First-principles data

- Rb5Cl4I (C2/m): HSE formation energy -1.97 eV per atom
- Eu2CoRu3Si4 (C222): GGA-PBEsol formation energy -0.79 eV per atom
- LiYS2 (I41/amd): PET-OMAD-S (machine-learned potential) formation energy -1.91 eV per atom
- GdScO3 (P21/m): r²SCAN formation energy -3.72 eV per atom
- Ag3Cu (P4/nmm): MACE-MPA-0 (machine-learned potential) formation energy 0.03 eV per atom
- Mg2Zn3Se5 (I-4m2): GGA-PBEsol formation energy -0.87 eV per atom
- Fr2KYBr6 (Fm-3m): r²SCAN formation energy -2.23 eV per atom
- michenerite (PdBiTe): optB88-vdW formation energy -0.27 eV per atom